Simulation summary

With strained cells' levels (r²SCAN, without spin-orbit coupling), we obtain for Cs2RbAg3P2 (R-3m) a hole deformation potential of 0.9 eV. With r²SCAN+U, we obtain for Ba$_2$Co$_2$AlF$_{11}$ (P3$_2$) a calculated VBM–CBM gap of 3.85 eV. Calculations on SrCaSn (Pnma) (temperature: 300, bands: hse06, carriers: electrons, doping: 19) with perturbation theory (r²SCAN) yield an ε$_{inf}$ specified in the AMSET settings of 13.1. Calculations on Al$_6$Ge$_5$ (R$\bar{3}$c) with r²SCANh yield an enthalpy of formation of 0.04 eV per atom. With r²SCAN+rVV10, we obtain for the (110) facet of Li$_2$PdIn (F$\bar{4}$3m) a surface energy γ of 1.05 J m-2. Calculations on Chevrel-phase NdMo$_6$Se$_8$ with PBEsol yield a minimum plasma frequency over all directions of 1.18 eV, an intraband plasma frequency maximised over crystal directions of 1.85 eV, an rms Fermi velocity of 1.89 10⁵ m/s, a ρ$_{0λ}$ of 47.4 10⁻¹⁶ Ω m², a ρ$_{0λ}$ along the optimal transport axis of 27.4 10⁻¹⁶ Ω m² and a (ρλ)_max (worst axis) of 74.4 10⁻¹⁶ Ω m². Calculations on LaAgMg$_2$F$_8$ (I4/mmm) with HSE06 yield a calculated VBM–CBM gap of 4.97 eV. With derived from AMSET without the carriers' screening of phonons (r²SCAN's bands fitted to HSE06's, with spin-orbit coupling), and from the phonons' Boltzmann equation (r²SCAN+rVV10), we obtain for defect chalcopyrite CdIn$_2$Te$_4$ (I$\bar{4}$) an n-type zT_max at 900 K with κ$_{lat}$ extrapolated from 300 K of 0.8. Calculations on Be2PN3 (Cmc21) with an optimally tuned hybrid yield a calculated VBM–CBM gap of 7.23 eV. With r²SCAN+U+rVV10, we obtain for A-site-ordered perovskite NdCu3Fe4O12 an enthalpy of formation of -1.58 eV per atom. With r2SCAN, we obtain for the (110) facet of W$_3$Ge$_4$ (I4/mmm) a surface energy γ of 1.78 J m-2. With r²SCAN, for the best-conducting or the mean polarisation, we obtain for YMg$_{12}$ (I4/mmm) an energy ħω_pl of the lowest plasma resonance (highest-conductivity or mean polarisation) of 11.08 eV. Calculations on GeSe$_2$ (Fd$\bar{3}$m) with HSE06 yield a calculated direct gap E$_g$^dir of 0.43 eV. Measurements on GeSe2 (P21/c) find a band gap of 2.5 eV (crystalline). With vdW-DF3-opt2, we obtain for Ca$_2$Zn (I4/mmm) an enthalpy of formation of -0.21 eV per atom. With r2SCAN, we obtain for PrBO3 (Pnma) (remark: 4f moments left out) a magnetic moment of 0.00 μB per atom. With HSE06, we obtain for NaNbN$_2$ (R$\bar{3}$m) a calculated direct gap E$_g$^dir of 2.22 eV. Calculations on beta-Zr$_2$O(PO$_4$)$_2$ with r²SCAN+rVV10 yield a crystallographic density D$_x$ of 3.75 g/cm3, an energy above the lowest-energy combination of other phases of -29 meV/atom and an atomization energy per atom of 6.56 eV per atom. Calculations on Cu$_2$TiTe$_3$ (C2/m) with r²SCAN+rVV10 yield a T$_{vis}$ (daylight, 10 nm thick film) of 31 %, a localised surface plasmon Q factor (−ε$_1$/ε$_2$) for 633 nm light of 0.00, a power reflection coefficient at 633 nm of 43 %, a reflectance difference between polarizations at 633 nm of 2 points and a red-green coordinate a* minus yellow-blue coordinate b* of -0.4. Calculations on LaBi$_3$Ti$_3$O$_{12}$ (Pc) with r²SCAN+rVV10 yield a V/N of 12.6 Å3/atom. Calculations on the (110) facet of GdPdSi$_3$ (P2/m) with r²SCAN+rVV10 yield a work function Φ of 4.06 eV. With Boltzmann equation in r²SCAN+U, we obtain for FeTi$_2$O$_5$ (Cmcm) (remark: without scattering by spins) a ratio of maximum to minimum directional lattice thermal conductivity at room temperature from the Boltzmann transport equation with r2SCAN+U of 1.12, a lattice thermal conductivity along the least conductive direction at room temperature (BTE, r2SCAN+U) of 7.43 W/mK, an average lattice thermal conductivity at room temperature from the Boltzmann transport equation with r2SCAN+U of 7.74 W/mK and a r2SCAN+U direction-averaged lattice thermal conductivity κ$_L$ for 50 nm grains at room temperature of 4.2 W/mK. Calculations on Cu2HgSiTe2Se2 (Fmm2) (temperature: 300) with Boltzmann equation in the hybrid HSE06 yield an average lattice thermal conductivity at room temperature (HSE06) of 0.895 W/mK, a LTC in the most thermally resistive direction at room temperature from the phonon Boltzmann equation at the HSE06 level of 0.73 W/mK, a κ$_{ph}$ anisotropy ratio (max/min, 300 K, HSE06-BTE) of 1.35, an average fractional linewidth Γ/ω at room temperature from the HSE06 phonon BTE of 4.71 % and a wave-like tunneling fraction of κ$_L$ at room temperature from the Boltzmann transport equation with HSE06 of 11.56 %. With r2SCAN, we obtain for Co(C6H6O2N4S)2(NO3)2 (P-1) a bulk modulus K of 12 GPa. With r²SCAN+rVV10, we obtain for Cd$_5$Se$_4$S (P3m1) a maximum directional lattice thermal conductivity at room temperature from the Boltzmann transport equation with r2SCAN of 4.78 W/mK.